Simulation summary

We ran RPBE//r²SCAN+rVV10 on the reaction 1/2 I2(g) → I(surface) on initially bare Rh(100), after adsorbing 0.9 I per nm² (1.15 nm² cell) (remark: r2SCAN+rVV10 missed its lab check) and found that its mean reaction energy between zero coverage and this coverage is -2.02 eV.

We ran rev-vdW-DF2//r²SCAN+rVV10 on the reaction I(g) → I(surface) on I adsorbed on clean Ru(0001), coverage 7.9 nm⁻² (0.76 nm² cell) (remark: r2SCAN+rVV10 missed its lab check) and found that its mean reaction energy between zero coverage and this coverage is -2.78 eV.

We ran HSE06//r²SCAN+rVV10 on the reaction OH(surface) + HBr(g) → Br(surface) + H2O(g) on AlN(10-10) with one OH on each top Al and one H on each top N, after 6.5 OH per nm² are replaced by Br (0.93 nm² cell) (remark: not checked against measurements; the starting surface has a lower form) and found that its mean reaction energy between zero coverage and this coverage is 0.18 eV and its mean ΔE_rxn from 4.3 nm⁻² up to this coverage is 0.49 eV.

When the reaction H2O(g) → O(surface) + H2(g) on O adsorbed on clean Ir(111), coverage 7.9 nm⁻² (0.76 nm² cell) is calculated with r²SCAN+rVV10 (remark: this method missed its lab check), the mean reaction energy between zero coverage and this coverage is 0.69 eV.

When the reaction NH2(surface) + HCl(g) → Cl(surface) + NH3(g) on GaN(0001) with 75% of the surface Ga atoms terminated by NH2 and 25% by NH3, after replacement of 2.9 NH2/nm² with Cl (1.05 nm² cell) is calculated with HSE06//r²SCAN+rVV10 (remark: not checked against measurements; the polar slab has an unscreened field), the mean reaction energy between zero coverage and this coverage is -1.15 eV and the mean ΔE_rxn from 1.0 nm⁻² up to this coverage is -1.06 eV.

When the reaction HBr(g) → Br(surface) + 1/2 H2(g) on initially bare Cu(111), after adsorbing 18.2 Br per nm² (0.66 nm² cell) is calculated with RPBE//r²SCAN+rVV10 (remark: r2SCAN+rVV10 missed its lab check; a lower structure may exist; a rebuilt layer, which a real surface needn't reach), the mean reaction energy between zero coverage and this coverage is -0.08 eV.

We ran HSE06//r²SCAN+rVV10 on the reaction 1/2 Cl2(g) → Cl(surface) on initially bare InP(110), after adsorbing 4.1 Cl per nm² (1.47 nm² cell) (remark: r2SCAN+rVV10 missed its lab check on metals; a rebuilt layer, which a real surface needn't reach) and found that its mean ΔE_rxn from 2.7 nm⁻² up to this coverage is -1.73 eV.

When the reaction O(surface) + H2S(g) → S(surface) + H2O(g) on initially bare rutile SnO2(110), after replacing 4.7 O per nm² by S (1.29 nm² cell) is calculated with RPA@PBEsol//r²SCAN+rVV10 (remark: not checked against measurements; sensitive to the slab's thickness), the mean reaction energy between zero coverage and this coverage is -0.52 eV.

We ran r²SCAN+rVV10 on the reaction O(surface) + H2S(g) → S(surface) + H2O(g) on initially bare α-quartz SiO2(0001), closed by siloxane bridges, after replacing 4.9 O per nm² by S (1.44 nm² cell) (remark: not checked against measurements) and found that its mean reaction energy between zero coverage and this coverage is 1.35 eV and its mean ΔE_rxn from 3.5 nm⁻² up to this coverage is 1.16 eV.

When the reaction OH(surface) + HCl(g) → Cl(surface) + H2O(g) on (2×1)-reconstructed Ge(100) with OH/H-capped dimers (one of each per dimer, every OH on the same side of the row) after OH→Cl exchange of 3.1 per nm² (1.28 nm² cell) is calculated with RPA@PBEsol//r²SCAN+rVV10 (remark: r2SCAN+rVV10 missed its lab check on metals), the mean reaction energy between zero coverage and this coverage is -0.60 eV.

We ran r²SCAN+rVV10 on the reaction 1/2 O2(g) → O(surface) on O adsorbed on clean Pd(111), coverage 7.6 nm⁻² (0.79 nm² cell) (remark: this method missed its lab check; a rebuilt layer, which a real surface needn't reach; its electronic state is in doubt; r2SCAN+rVV10's magnetism here may be an artefact) and found that its mean reaction energy between zero coverage and this coverage is -1.11 eV and its mean ΔE_rxn from 5.1 nm⁻² up to this coverage is -0.70 eV.

We ran r²SCAN+rVV10 on the reaction H(surface) + 1/2 I2(g) → I(surface) + 1/2 H2(g) on H-terminated Si(110) (one H per top Si atom) with 0.8 H per nm² replaced by I (1.25 nm² cell) (remark: this method missed its lab check on metals) and found that its mean reaction energy between zero coverage and this coverage is -0.93 eV.

When the reaction HF(g) → HF(surface, split or whole) on rearranged form of fluorinated α-Al2O3(1-102), with terminal F and bridging F, after adsorbing 3.3 HF per nm² (1.22 nm² cell) is calculated with RPBE//r²SCAN+rVV10 (remark: not checked against measurements; a rebuilt layer, which a real surface needn't reach), the mean reaction energy between zero coverage and this coverage is -0.95 eV and the mean ΔE_rxn from 1.6 nm⁻² up to this coverage is -1.05 eV.

When the reaction N(surface) + 3 HF(g) → 3 F(surface) + NH3(g) on formerly bare c-TaN(100) after exchanging 2.6 N per nm² for F at 3 F per N (0.77 nm² cell) is calculated with r²SCAN+rVV10 (remark: not checked against measurements; r2SCAN+rVV10's magnetism here may be an artefact; the starting surface has a lower form), the mean ΔE_rxn from 1.3 nm⁻² up to this coverage is -4.99 eV.

We ran RPBE//r²SCAN+rVV10 on the reaction H2O(g) → O(surface) + H2(g) on O adsorbed on clean Nb(110), coverage 6.5 nm⁻² (0.92 nm² cell) (remark: r2SCAN+rVV10 missed its lab check) and found that its mean reaction energy between zero coverage and this coverage is -2.05 eV.

When the reaction F(g) → F(surface) on F/HfN(100) with 9.8 F atoms nm⁻² adsorbed on the originally clean surface (0.81 nm² cell) is calculated with rev-vdW-DF2//r²SCAN+rVV10 (remark: not checked against measurements; a rebuilt layer, which a real surface needn't reach; r2SCAN+rVV10's magnetism here may be an artefact), the mean reaction energy between zero coverage and this coverage is -6.06 eV.